Ti3PdNi2 (space group P4/mmm), (101) surface, 10.8 Å film by HSEsol → WF 4.1 eV
YZr3N4 (space group Cmmm, orthorhombic), neutral nitrogen vacancy (next to 2 Y and 4 Zr), periodic cell with 32 atoms by r2SCAN+SOC → density of electronic states g(E) within roughly 0.4 eV on either side of the Fermi level 0.295 states/eV per atom
Sr4CaBi2O2 (space group P4/mmm, tetragonal) by r²SCAN → θ_D from elastic constants 248.8 K
UFe8Al4 (space group C2/m, monoclinic), neutral aluminum on the iron site (site 2 of 2), periodic cell with 26 atoms by r²SCAN (remark: doubtful) → density of electronic states g(E) within roughly 0.4 eV on either side of the Fermi level 0.605 states/eV per atom, spin polarization P close to the Fermi level -27.94 %, net spin magnetization integrated over the cell 25.09 μ_B, largest atomic spin magnetic moment 2.746 μ_B
RbBe4As3 (space group P4/mmm, tetragonal), neutral arsenic vacancy (4-fold site), periodic cell with 32 atoms by r2SCAN+D3(BJ)-ATM → net spin magnetization integrated over the cell 0.936 μ_B, largest atomic spin magnetic moment 0.090 μ_B
Y6RuIn2 (space group P-62m, hexagonal), neutral indium on the ruthenium site, periodic cell with 54 atoms by GGA-PBEsol → density of electronic states g(E) within roughly 0.4 eV on either side of the Fermi level 1.242 states/eV per atom
In3GaAl2As6 (space group Cm, monoclinic), neutral aluminum on the arsenic site (next to 1 Al and 3 In), periodic cell with 36 atoms by HSE (remark: doubtful) → computed largest gap near E_F 0.325 eV, net spin magnetization integrated over the cell 0.500 μ_B, largest atomic spin magnetic moment 0.098 μ_B
SnGe2Si4 (space group Imm2, orthorhombic), neutral silicon vacancy (site 7 of 8), periodic cell with 28 atoms by r²SCAN → average nearest-neighbor outward relaxation at the defect site -0.336 Å, largest host-atom relaxation distance 1.101 Å
RuCoNi3Ag3 (space group P1) by PBEsol+DMFT → max. long-lived d moment (PM state) 1.320 μ_B, max. instantaneous d moment 1.740 μ_B, quasiparticle mass enhancement 1/Z 2.648
beta-Ti3Au (space group Pm-3n), Co substituting for Au, 25% Co by GGA-PBEsol → density of electronic states g(E) within roughly 0.4 eV on either side of the Fermi level 1.178 states/eV per atom
TaAl6, thin (101)-oriented layer, approximately 8 Å thick, {771} in cubic notation by HSEsol → density of electronic states g(E) within roughly 0.2 eV on either side of the Fermi level 0.439 states/eV per atom
magnesium germanium phosphide (space group I-42d, tetragonal), molybdenum atom occupying a germanium lattice site, 1/10 substitution by DD-r2SCANH → computed ε(lowest unoccupied) − ε(highest occupied) 1.039 eV
V2Pt3S3Se7 (space group Cm, monoclinic), two-dimensional (2D) nanosheet, 2-layer-thick film by rVV10 → magnetic moment per atom 0.1 μ_B/atom
double perovskite Cs2NaYbCl6 by HSE → density of electronic states g(E) within roughly 0.4 eV on either side of the Fermi level 0.864 states/eV per atom
ZrNbNiSi2 (space group C2/m, monoclinic), (100) slab, 8.7 Å thin film by HSE → computed bandgap 0.0 eV
Sr2AgB2S6 (space group C2/m, monoclinic) by r²SCAN → V/N 22 Å³ per atom
A15 V3Pd (space group Pm-3n), Re substituting for V, 1 in 24 by r2SCAN+SOC → density of electronic states g(E) within roughly 0.4 eV on either side of the Fermi level 1.242 states/eV per atom
Cs5AuAs2 (space group R-3m, rhombohedral) by HSE → computed lowest direct band-gap energy E_dir 1.760 eV, harmonic average of the effective mass of holes over crystal directions 0.772 m0
Ta3V2Mo3 (space group Immm, orthorhombic), (010) slab, 4.5 Å thin film by GGA-PBEsol → surface energy σ 2.9 J/m^2
SnSTe (space group Pmc21, orthorhombic) by r²SCAN → optical reflectivity at a wavelength of 589 nm 34.93 %, RI at 589 nm 3.505, extinction coefficient at 589 nm 1.119, RI at 193 nm 1.458, extinction coefficient at 193 nm 2.467
CoPt2Ni2Si4 (space group P3m1), (11-20) surface, 3.9 Å film by GGA-PBEsol → density of electronic states g(E) within roughly 0.2 eV on either side of the Fermi level 0.738 states/eV per atom
Nb2CSb (space group R-3m, rhombohedral), (11-20) slab, 11.4 Å thin film by BLYP (remark: doubtful: it includes the strain energy of another functional's geometry) → surface energy σ 1.3 J/m^2
CaMg14Zr (space group P-6m2, hexagonal), neutral zirconium on the magnesium site (next to 10 Mg and 2 Zr), 32-site supercell, all Δμ = 0 relative to the elemental phases by rSCAN (remark: doubtful: it includes the strain energy of another functional's geometry) → energy of formation 0.5 eV
AuSnBi2 (space group Pmmn, orthorhombic), (100) slab, 5.9 Å thin film by HSE (remark: doubtful) → density of electronic states g(E) within roughly 0.2 eV on either side of the Fermi level 0.417 states/eV per atom
Ta3Sn (space group Pm-3n), Pb substituting for Ta, 1 in 24 by GGA-PBEsol → density of electronic states g(E) within roughly 0.4 eV on either side of the Fermi level 0.764 states/eV per atom
TiCo6P4 (space group P-6m2, hexagonal), carbon atom occupying a phosphorus lattice site (6-fold site), 1/12 substitution by HSE → density of electronic states g(E) within roughly 0.4 eV on either side of the Fermi level 0.333 states/eV per atom
Zn2InAl2, thin (100)-oriented layer, slab thickness of about 10 Å, indexed in the ordered cell, In atoms nearest the surface replaced with Tl by AM05 → WF 4.0 eV
Cd2HgO3 (space group Imm2, orthorhombic), (010) slab, 5.4 Å thin film by LDA (remark: doubtful: it includes the strain energy of another functional's geometry) → surface energy σ 0.9 J/m^2
Cs3ClBr2 (space group P-3m1, trigonal), (10-10) slab, 17.4 Å thin film by HISS → IP 5.9 eV
Ag4Al5 (space group P-1, triclinic) by MACE-MPA-0 (machine-learned potential) → heat of formation 0.0 eV atom⁻¹
Ba3Ti2O6 (space group I4/mmm, tetragonal), cadmium atom occupying a titanium lattice site, 1/6 substitution by r²SCAN → a-axis length 4.058 Å, lattice parameter c 21.62 Å, average bond length at the dopant site (5 nearest neighbors) 2.516 Å, change in average atomic volume 3.015 %
ordered TaAs0.4P0.6 (space group P-6m2, hexagonal), neutral phosphorus vacancy (site 2 of 2), 30-site supercell, all Δμ = 0 relative to the elemental phases by r2SCAN+SOC (remark: doubtful: it includes the strain energy of another functional's geometry) → energy of formation 4.8 eV